Computed values

DFT (r2SCAN) predicts that Ga1 Ni1 (111) (Pm-3m, no. 221) (slab thickness 16.6 Å, surface cell 1×1, ions relaxed, plane spacing d = 0.83 Å at the cut, as-cut terminations Ga and Ni, Ga side, Ga atom nearest the vacuum) has a z − z_bulk (z along the outward surface normal) of 0.00 Å, a lateral displacement relative to the bulk-terminated position of 0.00 Å, a Bader effective charge Q of 0.24 e and a shortest Ga-Ni interatomic distance of 2.505 Å.
DFT (PBEsol) gives the step running along [-12-10] that results from misorientation towards (0001) on the (10-11) surface of Co (P63/mmc, no. 194) ((30-34) vicinal slab, no reconstruction, step height 1 layer, terrace width 14.5 Å, short first interlayer spacing on the terrace, second-lowest-energy step-edge termination (PBEsol), minimum coordination number 7 at Co, mean for Co sites of coordination number 8 within 2.92 Å) a z − z_bulk (z along the outward normal of the vicinal surface) of -0.04 Å, a mean bond-length relaxation (d − d_bulk)/d_bulk of -0.8 %, a centre of gravity of the occupied d states referenced to the Fermi energy of -2.00 eV and an atomic moment μ_at of 1.77 Bohr magnetons.
DFT (r2SCAN) gives B2 Hf1 (10-10) (P6/mmm, no. 191) (AlB2 prototype, asymmetric 16.3 Å slab optimized with 1×1 periodicity, cut across a 0.91 Å interplanar gap to end in Hf on one side and B on the other, B site 0.82 Å beneath the top atom on the Hf side) (remark: r2SCAN probably overstates the clean faces' magnetism) a z − z_bulk (z along the outward surface normal) of 0.02 Å, a lateral displacement relative to the bulk-terminated position of 0.00 Å, a Bader effective charge Q of -1.26 e and a nearest-neighbour B-B distance of 1.811 Å.
DFT (r2SCAN) gives S1 Zn1 (10-10) (P63mc, no. 186) (outermost S atom of a 19.8 Å wurtzite slab, cleaved across a 2.20 Å interplanar gap to expose Zn and S on each face and relaxed with 1×1 periodicity) a z − z_bulk (z along the outward surface normal) of 0.13 Å, a lateral displacement relative to the bulk-terminated position of 0.11 Å, a Bader effective charge Q of -0.88 e and a shortest S-Zn interatomic distance of 2.201 Å.
DFT (PBEsol) gives Fe1 Pt1 (001) (P4/mmm, no. 123) (CuAu-type (L1₀) slab, thickness 18.6 Å, relaxed (1×1) cell, fracture between layers 1.86 Å apart, Fe termination on one side and Pt on the other, for the topmost Fe atom of the Fe-terminated surface) a z − z_bulk (z along the outward surface normal) of -0.04 Å, a lateral displacement relative to the bulk-terminated position of 0.00 Å, a Bader effective charge Q of 0.35 e, a shortest Fe-Pt interatomic distance of 2.623 Å and an atomic moment μ_at of 2.95 Bohr magnetons.
DFT (r2SCAN) gives Al1 P1 (111) (F-43m, no. 216) (Al termination, P site 0.69 Å deeper than the outermost atom, 19.0 Å slab with P-terminated back face, cleaved at a 2.37 Å interplanar gap, geometry optimized with 1×1 periodicity) (remark: may depend on the slab's thickness) a z − z_bulk (z along the outward surface normal) of 0.02 Å, a lateral displacement relative to the bulk-terminated position of 0.00 Å, a Bader effective charge Q of -2.17 e, a shortest P-Al interatomic distance of 2.339 Å and an atomic moment μ_at of 0.00 Bohr magnetons.
DFT (r2SCAN) gives the (110) surface of TiAl (P4/mmm) (L10 structure, 16.9 Å slab, relaxed in the 1×1 cell, cut between atomic planes 1.41 Å apart, with Al outermost on one side and Ti on the other, on the side cut with Al outermost, for the Ti atom 1.29 Å below the outermost atom) (remark: r2SCAN probably overstates the clean faces' magnetism) a z − z_bulk (z along the outward surface normal) of 0.03 Å, a lateral displacement relative to the bulk-terminated position of 0.00 Å, a Bader effective charge Q of 0.78 e, a shortest Ti-Al interatomic distance of 2.786 Å and an atomic moment μ_at of 0.06 Bohr magnetons.
DFT (r2SCAN) predicts that the (100) surface of HfSi2 (Cmcm) (C49 structure, axes c < a < b, 16.5 Å slab, relaxed in the 1×1 cell, a cut that shares one atomic plane's atoms between the two sides, with 1 Hf and 1 Si per cell outermost on one side and 1 Hf and 3 Si per cell on the other, on the side cut with 1 Hf and 3 Si per cell outermost, for the Si atom 0.95 Å below the outermost atom) (remark: r2SCAN probably overstates the clean faces' magnetism) has a z − z_bulk (z along the outward surface normal) of -0.05 Å, a lateral displacement relative to the bulk-terminated position of 0.04 Å, a Bader effective charge Q of -0.65 e, a nearest-neighbour Si-Si distance of 2.362 Å and an atomic moment μ_at of 0.00 Bohr magnetons.